gas-phase reaction Ta(NtBu)(NMe2)3 → Ta(NtBu)H(NMe2)2 + MeN=CH2
functional: PBE0-D3(BJ)
transition-state imaginary wavenumber (magnitude): 195 cm⁻¹
TS C-H bond distance (cleaving bond): 1.827 Å
TS Ta-N bond distance (cleaving bond): 2.492 Å
Ta-H distance of the forming bond at the TS: 1.862 Å